Relaxed structures from a DFT study of these cases:
- an O vacancy with added 2 H near the interface of monoclinic HfO2(001) on amorphous SiO2
- an O vacancy near the interface of monoclinic HfO2(001) on amorphous SiO2

They can include metastable forms and reference structures, such as a clean host or a free molecule. Learned potentials proposed many of the starting structures, and made any amorphous part.

A periodic cell (H2Hf50O177Si39), relaxed in r2SCAN:
268
Lattice="11.4649 0 0 0.1224 11.5557 0 0 0 26.6217" pbc="T T T"
O 10.482 1.811 0.095
O 0.501 4.066 0.051
O 2.871 8.63 0.075
O 7.925 8.832 0.108
O 3.438 11.309 0.082
O 1.162 6.715 0.202
O 6.14 4.157 0.294
O 2.765 2.285 0.501
O 9.628 5.296 0.524
O 0.581 9.295 0.497
O 7.447 0.243 0.615
O 5.452 7.008 0.745
Hf 5.67 11.402 0.685
Hf 3.542 6.775 0.946
Hf 9.986 9.01 0.968
Hf 0.768 2.226 1.215
Hf 7.746 4.489 1.235
Hf 9.114 0.782 1.397
Hf 4.716 3.188 1.378
Hf 2.396 10.088 1.538
Hf 0.121 5.576 1.581
O 3.602 4.894 1.746
Hf 6.815 7.984 1.676
O 1.18 0.305 1.764
O 8.3 2.684 1.799
O 5.847 9.725 1.883
O 10.624 7.351 1.998
O 5.465 1.443 2.356
O 10.122 10.685 2.389
O 0.906 3.767 2.538
O 7.738 6.162 2.459
O 3.281 8.35 2.557
O 10.806 1.743 2.735
O 8.606 8.666 2.723
O 6.285 4.019 2.816
O 1.666 6.268 2.821
O 3.847 10.964 2.769
O 3.537 2.852 3.224
O 10.319 5.114 3.229
O 8.135 0.557 3.28
O 1.237 9.731 3.263
O 5.877 7.579 3.49
Hf 0.208 0 3.648
Hf 7.139 2.296 3.682
Hf 2.615 4.618 3.695
Hf 9.491 6.971 3.71
Hf 4.829 9.352 3.742
Hf 3.967 1.052 4.022
Hf 1.765 7.931 4.125
Hf 8.662 10.302 4.094
Hf 10.856 3.352 4.151
Hf 6.312 5.689 4.169
O 1.931 0.787 4.401
O 8.85 3.041 4.498
O 4.315 5.393 4.472
O 6.649 10.028 4.454
O 11.222 7.554 4.568
O 5.86 1.318 5.027
O 10.544 10.553 5.042
O 1.306 3.639 5.095
O 8.216 5.932 5.11
O 3.641 8.252 5.152
O 11.145 1.471 5.332
O 4.368 10.727 5.343
O 6.596 3.786 5.378
O 2.06 6.083 5.418
O 8.949 8.391 5.379
O 3.59 2.048 5.898
O 1.359 8.977 5.917
O 8.275 11.306 5.92
O 10.496 4.387 5.957
O 5.954 6.601 6.048
Hf 1.587 1.739 6.281
Hf 8.476 4.061 6.341
Hf 10.85 8.622 6.348
Hf 6.276 10.966 6.292
Hf 3.924 6.366 6.378
Hf 9.901 0.418 6.706
Hf 5.312 2.755 6.708
Hf 3.103 9.656 6.742
Hf 0.77 5.068 6.786
Hf 7.698 7.352 6.788
O 2.135 11.449 7.038
O 8.967 2.238 7.123
O 4.363 4.54 7.133
O 6.724 9.138 7.107
O 11.323 6.867 7.247
O 10.879 10.281 7.647
O 6.208 1.055 7.65
O 1.651 3.357 7.704
O 8.572 5.661 7.758
O 4.003 7.965 7.762
O 0.097 1.294 7.942
O 4.779 10.527 7.931
O 7.014 3.634 7.981
O 2.443 5.925 8.049
O 9.353 8.197 8.053
O 8.814 0.078 8.515
O 4.279 2.442 8.535
O 1.999 9.303 8.509
O 11.155 4.715 8.62
O 6.66 7.044 8.675
Hf 7.906 1.878 8.895
Hf 5.669 8.82 8.942
Hf 1.086 11.12 8.879
Hf 3.329 4.222 8.976
Hf 10.238 6.522 9.085
Hf 4.701 0.608 9.283
Hf 0.167 2.899 9.362
Hf 7.101 5.216 9.419
Hf 9.379 9.842 9.368
Hf 2.483 7.566 9.465
O 2.706 0.259 9.663
O 7.398 9.519 9.756
O 9.639 2.431 9.857
O 5.095 4.91 9.858
O 0.525 7.103 9.959
O 6.59 0.85 10.25
O 11.258 10.132 10.218
O 2.028 3.19 10.293
O 8.965 5.37 10.368
O 4.425 7.756 10.384
O 0.463 1.002 10.532
O 7.328 3.304 10.514
O 5.148 10.247 10.514
O 2.836 5.623 10.65
O 9.694 7.911 10.776
O 4.314 1.638 11.063
O 2.104 8.85 11.121
O 8.968 10.977 11.139
O 11.258 3.87 11.248
Hf 2.31 1.219 11.534
O 6.724 6.148 11.512
Hf 9.213 3.632 11.557
Hf 4.718 5.942 11.637
Hf 7.065 10.469 11.62
Hf 10.635 0.003 11.832
Hf 6.122 2.215 11.782
Hf 0.103 8.27 11.76
Hf 3.861 9.473 11.889
Hf 1.558 4.606 12.02
O 3.032 11.145 12.336
Hf 8.4 7.04 12.421
O 7.546 8.79 12.435
O 5.017 3.903 12.485
O 1.462 6.912 12.615
O 10.981 9.873 12.745
O 9.645 1.659 12.812
O 2.549 2.919 12.832
O 7.204 0.689 12.877
O 7.614 3.096 13.022
O 9.361 4.952 13.038
O 4.027 7.72 12.994
O 0.75 0.689 13.114
O 5.447 10.537 13.101
O 3.289 5.41 13.296
O 10.47 7.079 13.262
Si 3.995 3.16 13.542
O 4.808 1.664 13.577
Si 8.243 1.732 13.638
O 0.491 4.787 13.646
Si 2.731 6.913 13.614
Si 10.582 5.545 13.937
Si 5.015 0.115 14.219
O 1.503 9.861 14.335
O 7.98 6.832 14.375
Si 0.774 11.357 14.475
H 10.829 11.278 14.878
O 3.842 11.225 15.025
O 3.848 3.51 15.074
O 2.364 7.482 15.088
O 8.182 1.718 15.262
O 6.1 0.299 15.393
O 10.35 5.162 15.502
Si 1.666 8.864 15.608
O 1.424 0.457 15.772
Si 8.142 7.368 15.869
O 9.087 8.707 15.9
Si 6.86 1.451 16.22
O 0.215 8.61 16.218
Si 2.879 11.246 16.305
O 5.992 2.826 16.413
Si 4.591 3.665 16.489
O 6.701 7.725 16.478
O 4.713 5.26 16.726
O 2.557 9.695 16.688
O 8.773 6.345 17.003
Si 10.289 8.967 16.952
Si 10.159 5.509 17.069
O 11.498 6.329 17.482
O 10.325 10.489 17.526
O 3.414 0.456 17.554
O 3.567 3.091 17.591
O 7.164 0.849 17.686
O 4.518 7.797 17.701
Si 6.059 8.332 17.812
O 6.41 9.903 17.818
Si 4.138 6.226 17.907
O 2.551 6.091 18.084
H 10.056 8.155 18.137
O 10.068 4.384 18.27
Si 3.102 1.795 18.418
Si 1.094 6.385 18.696
Si 7.036 11.127 18.677
O 1.532 1.839 18.77
Si 10.084 10.784 19.11
O 4.915 5.696 19.226
O 6.602 7.733 19.233
O 10.727 0.594 19.447
O 1.09 7.817 19.431
O 8.478 10.822 19.364
O 3.995 1.765 19.747
Si 10.745 4.361 19.781
O 0.63 5.258 19.754
O 5.919 11.372 19.815
Si 0.457 1.545 19.952
Si 6.083 6.439 20.055
O 10.754 9.645 20.056
O 11.172 2.912 20.31
O 7.321 5.448 20.314
O 1.908 10.076 20.448
Si 0.705 8.973 20.472
Si 4.85 0.78 20.69
O 9.755 4.929 20.924
O 1.251 0.939 21.24
O 5.902 1.682 21.51
Si 8.285 5.04 21.548
O 5.409 6.801 21.492
Si 2.268 11.177 21.599
O 3.864 11.515 21.575
O 5.2 4.159 21.977
O 0.577 8.442 22.006
O 7.743 3.612 22.153
Si 6.253 2.987 22.372
Si 5 5.662 22.566
O 8.246 6.217 22.684
O 1.768 10.535 23.024
O 3.508 5.787 23.105
Si 0.762 9.278 23.385
O 6.055 2.466 23.902
O 5.971 5.793 23.857
O 10.793 9.783 23.919
Si 7.349 6.593 23.999
O 10.124 0.665 24.311
O 7.051 8.149 24.271
O 11.204 2.963 24.411
O 1.685 4.645 24.371
O 8.286 10.363 24.476
O 3.527 1.411 24.58
Si 3.193 5.148 24.568
O 1.323 8.341 24.577
O 10.685 5.484 24.748
Si 9.814 10.724 24.779
Si 4.801 2.414 24.899
O 4.124 3.869 24.943
Si 0.3 4.335 25.062
Si 11.076 1.582 25.194
O 8.12 6.013 25.308
Si 7.257 9.403 25.294
O 1.116 1.048 25.649
O 3.433 6.205 25.707
O 5.936 10.209 25.71
Si 9.665 6.205 25.77
Si 2.747 1.077 25.967
O 10.123 7.715 25.992
Si 1.371 8.194 26.182
O 5.21 1.818 26.37
O 9.973 10.737 26.399

A periodic cell (H2Hf50O177Si39), relaxed in r2SCAN:
268
Lattice="11.4649 0 0 0.1224 11.5557 0 0 0 26.6217" pbc="T T T"
O 10.484 1.819 0.103
O 0.528 4.059 0.051
O 2.883 8.613 0.093
O 7.947 8.841 0.135
O 3.45 11.298 0.091
O 1.153 6.711 0.2
O 6.144 4.138 0.287
O 2.78 2.275 0.506
O 0.596 9.293 0.505
O 7.463 0.252 0.606
O 9.664 5.282 0.557
Hf 5.689 11.402 0.677
O 5.455 7.003 0.783
Hf 3.543 6.764 0.988
Hf 10.005 9.007 0.989
Hf 0.777 2.22 1.22
Hf 7.749 4.489 1.229
Hf 9.124 0.782 1.405
Hf 4.723 3.171 1.364
Hf 0.138 5.569 1.589
Hf 2.41 10.082 1.551
Hf 6.829 7.986 1.691
O 1.194 0.302 1.777
O 8.313 2.688 1.805
O 3.617 4.87 1.756
O 5.863 9.734 1.894
O 10.646 7.35 2.017
O 5.478 1.437 2.341
O 10.134 10.685 2.405
O 0.921 3.763 2.54
O 7.755 6.16 2.458
O 3.299 8.357 2.574
O 10.818 1.74 2.74
O 6.302 4.02 2.812
O 1.707 6.273 2.803
O 8.624 8.663 2.75
O 3.855 10.96 2.788
O 3.556 2.841 3.234
O 10.344 5.114 3.248
O 8.141 0.552 3.283
O 1.241 9.725 3.268
O 5.902 7.586 3.508
Hf 7.15 2.297 3.682
Hf 2.635 4.61 3.693
Hf 9.51 6.967 3.73
Hf 0.339 11.552 3.659
Hf 4.848 9.354 3.754
Hf 3.979 1.047 4.032
Hf 1.778 7.929 4.13
Hf 8.678 10.305 4.114
Hf 10.868 3.345 4.157
Hf 6.333 5.686 4.169
O 1.942 0.779 4.409
O 8.862 3.023 4.513
O 4.332 5.405 4.459
O 6.67 10.026 4.473
O 11.239 7.545 4.59
O 5.874 1.317 5.029
O 1.318 3.631 5.091
O 8.23 5.928 5.109
O 10.562 10.546 5.069
O 3.653 8.249 5.155
O 11.151 1.46 5.338
O 6.608 3.782 5.376
O 2.07 6.079 5.398
O 8.973 8.391 5.418
O 4.389 10.72 5.362
O 3.604 2.027 5.913
O 1.374 8.979 5.919
O 8.292 11.316 5.939
O 10.505 4.386 5.959
O 5.97 6.597 6.056
Hf 1.596 1.73 6.281
Hf 8.488 4.051 6.347
Hf 6.295 10.96 6.313
Hf 3.937 6.365 6.366
Hf 10.872 8.626 6.374
Hf 9.919 0.405 6.741
Hf 5.331 2.744 6.711
Hf 3.12 9.648 6.748
Hf 0.783 5.074 6.77
Hf 7.704 7.356 6.804
O 2.15 11.441 7.049
O 4.355 4.521 7.093
O 6.746 9.15 7.136
O 9.012 2.24 7.174
O 11.347 6.879 7.275
O 6.232 1.043 7.664
O 1.647 3.36 7.686
O 8.574 5.66 7.743
O 10.896 10.265 7.694
O 4.016 7.961 7.755
O 0.111 1.282 7.931
O 7.032 3.617 7.972
O 2.442 5.927 8.009
O 4.789 10.519 7.96
O 9.365 8.186 8.135
O 1.999 9.29 8.506
O 8.833 0.052 8.57
O 4.309 2.437 8.553
O 11.16 4.731 8.609
O 6.685 7.072 8.679
Hf 7.909 1.862 8.918
Hf 3.347 4.226 8.947
Hf 1.113 11.106 8.882
Hf 5.667 8.828 8.978
Hf 10.285 6.533 9.123
Hf 4.702 0.597 9.305
Hf 0.167 2.906 9.329
Hf 7.134 5.23 9.385
Hf 2.492 7.543 9.45
Hf 9.376 9.812 9.458
O 2.718 0.257 9.67
O 5.135 4.948 9.757
O 7.383 9.538 9.82
O 9.655 2.305 9.96
O 0.511 7.158 10.038
O 6.588 0.857 10.274
O 2.017 3.19 10.253
O 8.999 5.394 10.336
O 11.262 10.194 10.328
O 4.413 7.764 10.35
O 0.508 1.052 10.456
O 7.357 3.325 10.505
O 2.869 5.595 10.556
O 5.1 10.231 10.592
O 9.746 8.002 10.95
O 4.305 1.596 11.092
O 2.117 8.824 11.082
O 11.223 3.87 11.193
O 8.959 10.934 11.246
O 6.775 6.203 11.475
Hf 2.314 1.248 11.554
Hf 9.19 3.674 11.569
Hf 4.751 5.977 11.555
Hf 10.579 0.245 11.66
Hf 6.997 10.498 11.684
Hf 6.091 2.257 11.795
Hf 1.522 4.588 11.95
Hf 0.258 8.309 11.927
Hf 3.787 9.468 11.998
O 5.069 3.999 12.333
O 2.808 11.102 12.343
O 1.494 6.669 12.421
Hf 8.407 7.105 12.439
O 7.454 8.823 12.512
O 9.563 1.755 12.769
O 2.578 2.961 12.801
O 7.165 0.725 12.895
O 4.079 7.574 12.922
O 0.586 0.976 13.041
O 9.374 5.071 12.993
O 11.24 10.248 13.021
O 7.579 3.164 13.053
O 5.3 10.671 13.139
O 3.311 5.298 13.188
O 10.602 7.144 13.373
Si 3.96 3.533 13.473
Si 2.689 6.885 13.547
Si 8.184 1.783 13.647
O 4.871 1.89 13.563
O 0.46 4.71 13.611
O 1.892 8.681 13.686
Si 10.618 5.56 13.945
Si 0.223 11.432 14.148
Si 4.918 0.343 14.187
O 8.049 6.888 14.404
H 10.287 0.239 14.769
O 3.488 0.18 14.887
O 4.004 3.753 15.034
O 2.425 6.902 15.181
O 8.131 1.683 15.263
Si 1.834 8.435 15.315
O 5.97 0.303 15.414
O 1.186 11.221 15.4
O 10.349 5.139 15.499
Si 8.22 7.416 15.899
O 9.205 8.732 15.899
O 0.373 8.595 15.96
Si 2.686 11.033 15.974
O 2.875 9.427 16.072
Si 6.824 1.394 16.235
O 5.995 2.766 16.479
Si 4.585 3.568 16.506
O 6.781 7.774 16.513
Si 10.511 8.941 16.836
O 4.788 5.069 17.037
O 8.845 6.392 17.03
Si 10.188 5.491 17.07
O 3.439 2.769 17.313
O 2.809 0.157 17.401
O 0.099 6.262 17.471
O 10.558 10.44 17.474
O 7.173 0.767 17.679
O 4.527 7.691 17.678
Si 6.028 8.315 17.814
O 6.253 9.911 17.82
Si 4.145 6.15 18.045
H 10.37 8.11 18.012
Si 2.912 1.552 18.217
O 2.564 5.966 18.165
O 10.053 4.369 18.271
Si 1.107 6.302 18.733
Si 7.054 11.042 18.663
O 1.434 1.868 18.767
Si 10.148 10.683 19.036
O 8.533 10.625 19.186
O 6.571 7.791 19.267
O 3.975 1.393 19.402
O 10.679 0.526 19.463
O 4.834 5.807 19.463
O 1.139 7.741 19.459
Si 10.699 4.318 19.796
O 0.593 5.199 19.789
O 6.09 11.312 19.933
Si 0.392 1.507 19.954
O 10.783 9.556 20.018
Si 6.078 6.544 20.169
O 11.078 2.855 20.327
O 7.315 5.54 20.362
O 1.92 10.029 20.438
Si 0.731 8.912 20.476
Si 4.834 0.71 20.575
O 9.719 4.904 20.936
O 1.233 0.9 21.212
O 5.701 1.841 21.317
O 3.861 11.506 21.529
Si 8.257 5.029 21.57
O 5.495 6.931 21.641
Si 2.268 11.151 21.573
O 5.168 4.275 21.995
O 0.588 8.415 22.019
O 7.672 3.587 22.095
Si 6.154 3.026 22.291
Si 5.01 5.754 22.645
O 8.255 6.146 22.767
O 1.784 10.518 23.008
O 3.511 5.885 23.162
Si 0.779 9.266 23.388
O 5.972 2.405 23.788
O 10.816 9.779 23.928
O 5.966 5.79 23.953
Si 7.361 6.561 24.069
O 10.135 0.66 24.321
O 7.097 8.128 24.307
O 11.224 2.955 24.416
O 1.68 4.666 24.355
O 8.307 10.354 24.488
O 3.49 1.388 24.571
Si 3.189 5.154 24.583
O 1.345 8.341 24.587
O 10.677 5.47 24.765
Si 9.835 10.717 24.791
Si 4.772 2.388 24.853
O 4.112 3.852 24.896
Si 0.309 4.332 25.066
Si 11.082 1.58 25.205
Si 7.284 9.395 25.312
O 8.12 5.99 25.392
O 1.114 1.036 25.679
O 5.955 10.194 25.714
O 3.435 6.157 25.767
Si 9.681 6.194 25.806
Si 2.748 1.062 25.977
O 10.127 7.708 26.011
Si 1.384 8.188 26.191
O 5.212 1.807 26.324
O 9.993 10.734 26.412

A periodic cell (H2Hf50O177Si39, charge +2), relaxed in r2SCAN:
268
Lattice="11.4649 0 0 0.1224 11.5557 0 0 0 26.6217" pbc="T T T"
O 10.479 1.85 0.11
O 0.531 4.085 0.051
O 2.891 8.637 0.102
O 7.943 8.845 0.114
O 3.448 11.324 0.096
O 1.178 6.727 0.217
O 6.157 4.162 0.3
O 2.787 2.305 0.509
O 9.636 5.308 0.521
O 0.597 9.31 0.521
O 7.457 0.261 0.618
Hf 5.686 11.411 0.672
O 5.467 7.016 0.757
Hf 3.558 6.779 0.96
Hf 10.004 9.021 0.983
Hf 0.778 2.235 1.219
Hf 7.761 4.493 1.248
Hf 9.126 0.79 1.405
Hf 4.727 3.19 1.371
Hf 0.132 5.584 1.583
Hf 2.412 10.099 1.555
Hf 6.827 8 1.68
O 1.196 0.317 1.783
O 8.308 2.689 1.823
O 3.62 4.896 1.762
O 5.855 9.74 1.894
O 10.635 7.358 2.014
O 5.474 1.451 2.352
O 10.133 10.694 2.414
O 0.913 3.776 2.543
O 7.75 6.171 2.469
O 3.294 8.355 2.58
O 10.814 1.751 2.739
O 8.617 8.675 2.739
O 6.297 4.027 2.826
O 1.677 6.274 2.826
O 3.854 10.966 2.797
O 3.545 2.85 3.233
O 10.318 5.114 3.231
O 8.137 0.556 3.293
O 1.243 9.734 3.276
O 5.891 7.585 3.502
Hf 0.21 0.001 3.651
Hf 7.142 2.295 3.683
Hf 2.627 4.618 3.689
Hf 9.497 6.971 3.715
Hf 4.841 9.352 3.753
Hf 3.974 1.056 4.028
Hf 10.859 3.354 4.145
Hf 1.774 7.934 4.126
Hf 8.671 10.306 4.106
Hf 6.323 5.692 4.168
O 1.938 0.784 4.417
O 8.854 3.033 4.52
O 4.324 5.401 4.48
O 6.661 10.025 4.479
O 11.23 7.551 4.586
O 5.866 1.311 5.044
O 1.307 3.634 5.097
O 8.221 5.928 5.125
O 10.551 10.546 5.068
O 3.651 8.243 5.173
O 11.139 1.464 5.328
O 6.596 3.778 5.391
O 2.064 6.081 5.419
O 8.954 8.389 5.401
O 4.378 10.717 5.372
O 3.597 2.04 5.918
O 1.369 8.984 5.926
O 10.498 4.394 5.962
O 8.283 11.308 5.954
O 5.963 6.596 6.07
Hf 1.589 1.739 6.267
Hf 8.48 4.059 6.337
Hf 10.86 8.633 6.346
Hf 6.287 10.959 6.305
Hf 3.935 6.359 6.368
Hf 9.909 0.423 6.716
Hf 5.322 2.738 6.713
Hf 3.116 9.646 6.746
Hf 0.773 5.079 6.763
Hf 7.7 7.359 6.794
O 4.35 4.516 7.124
O 6.729 9.138 7.141
O 2.151 11.444 7.058
O 8.989 2.244 7.165
O 11.333 6.88 7.268
O 6.222 1.044 7.684
O 1.642 3.374 7.702
O 10.886 10.283 7.678
O 8.585 5.665 7.778
O 4.018 7.955 7.789
O 0.106 1.303 7.905
O 7.022 3.63 7.987
O 2.445 5.929 8.04
O 4.786 10.513 7.974
O 9.356 8.207 8.088
O 1.994 9.277 8.517
O 8.854 0.087 8.591
O 4.283 2.414 8.573
O 11.14 4.733 8.622
O 6.684 7.057 8.705
Hf 1.083 11.096 8.845
Hf 7.901 1.875 8.909
Hf 3.324 4.206 8.941
Hf 5.676 8.818 8.976
Hf 10.245 6.532 9.07
Hf 4.715 0.575 9.306
Hf 0.127 2.906 9.309
Hf 7.122 5.212 9.399
Hf 2.528 7.543 9.435
Hf 9.384 9.832 9.411
O 2.711 0.209 9.701
O 5.11 4.922 9.789
O 7.393 9.56 9.797
O 9.628 2.412 9.925
O 0.537 7.109 9.999
O 6.608 0.822 10.29
O 1.998 3.143 10.27
O 11.274 10.115 10.282
O 0.425 1.02 10.401
O 8.981 5.407 10.407
O 4.425 7.738 10.412
O 7.33 3.312 10.533
O 2.837 5.559 10.622
O 5.107 10.2 10.608
O 9.717 7.958 10.815
O 4.32 1.55 11.118
O 2.146 8.827 11.11
O 11.245 3.855 11.251
O 9.018 10.86 11.296
Hf 2.286 1.321 11.415
O 6.746 6.135 11.492
Hf 9.202 3.675 11.588
Hf 4.751 5.891 11.573
Hf 0.188 8.256 11.712
Hf 7.044 10.457 11.671
Hf 10.651 0.167 11.762
Hf 6.137 2.195 11.808
Hf 1.516 4.592 12.009
Hf 3.846 9.365 12.008
O 5.072 3.908 12.409
Hf 8.414 7.037 12.363
O 7.471 8.751 12.466
O 2.794 11.091 12.452
O 1.531 6.81 12.554
O 2.571 2.932 12.789
O 11.553 10.12 12.831
O 7.205 0.673 12.924
O 0.799 0.847 12.881
O 9.653 1.655 12.858
O 4.094 7.544 12.985
O 7.642 3.09 13.052
O 9.391 5.022 13.071
O 5.338 10.588 13.139
O 10.537 7.172 13.211
O 3.319 5.244 13.264
Si 3.992 3.301 13.504
Si 1.452 10.9 13.496
O 4.856 1.756 13.593
Si 2.779 6.748 13.595
Si 8.246 1.719 13.678
O 0.473 4.812 13.679
O 2.168 9.304 13.867
Si 10.612 5.66 13.955
Si 4.997 0.213 14.238
O 8.064 6.845 14.362
H 10.268 10.773 15.009
O 3.784 11.475 15.05
O 3.907 3.554 15.062
O 2.397 7.127 15.125
O 1.304 11.319 15.104
O 8.182 1.676 15.303
Si 1.8 8.633 15.332
O 6.096 0.247 15.418
O 10.39 5.527 15.567
O 0.211 8.671 15.589
Si 8.151 7.484 15.806
O 9.048 8.821 15.845
Si 10.419 9.663 15.943
Si 2.604 11.097 16.055
Si 6.869 1.379 16.262
O 6.641 7.838 16.296
O 2.596 9.507 16.445
O 5.998 2.744 16.48
Si 4.594 3.572 16.501
O 4.755 5.157 16.828
Si 10.139 5.778 17.142
O 8.7 6.582 17.115
O 2.606 0.407 17.369
O 10.599 10.248 17.435
O 3.507 2.948 17.503
Si 5.965 8.305 17.646
O 7.175 0.73 17.713
O 11.368 6.682 17.713
O 4.486 7.696 17.738
Si 4.05 6.119 17.92
O 2.462 5.999 17.993
O 6.297 9.82 17.961
O 10.021 4.538 18.213
Si 2.914 1.684 18.299
H 7.61 7.038 18.617
Si 7.115 11.023 18.731
Si 1.093 6.373 18.78
O 1.494 2.054 18.936
O 6.738 7.391 18.947
Si 10.237 10.552 18.976
O 8.611 10.575 19.165
O 4.05 1.291 19.349
O 4.76 5.645 19.306
O 10.838 0.381 19.377
Si 10.68 4.323 19.724
O 0.624 5.126 19.696
O 1.383 7.671 19.671
O 10.838 9.375 19.909
Si 0.369 1.509 19.966
O 6.157 11.281 20.006
Si 6.016 6.245 20.074
O 10.892 2.799 20.188
O 7.312 5.348 20.26
Si 0.798 8.899 20.527
O 1.902 10.095 20.479
Si 4.864 0.693 20.596
O 9.74 4.943 20.888
O 1.178 0.95 21.271
O 5.725 1.857 21.293
Si 8.283 4.986 21.543
O 5.466 6.86 21.453
O 3.726 0.004 21.552
Si 2.247 11.213 21.621
O 5.234 4.288 21.962
O 7.72 3.563 22.115
O 0.582 8.469 22.071
Si 6.189 3.012 22.298
Si 5.008 5.764 22.599
O 8.206 6.193 22.631
O 3.512 5.88 23.109
O 1.784 10.572 23.054
Si 0.78 9.318 23.436
O 5.984 2.396 23.783
O 5.964 5.906 23.881
Si 7.386 6.633 23.986
O 10.812 9.816 23.968
O 7.138 8.196 24.236
O 10.133 0.7 24.329
O 1.708 4.656 24.35
O 11.221 2.99 24.414
O 8.3 10.421 24.503
O 3.49 1.422 24.576
Si 3.208 5.171 24.557
O 1.353 8.371 24.608
O 10.723 5.515 24.751
Si 9.829 10.765 24.812
Si 4.783 2.406 24.854
O 4.163 3.889 24.856
Si 0.329 4.358 25.063
Si 11.08 1.62 25.211
O 8.161 6.028 25.269
Si 7.288 9.429 25.298
O 1.112 1.077 25.692
O 3.451 6.189 25.728
O 5.947 10.204 25.71
Si 9.693 6.223 25.771
Si 2.749 1.091 25.982
O 10.143 7.732 26.009
Si 1.389 8.209 26.209
O 5.219 1.832 26.328
O 9.988 10.77 26.433
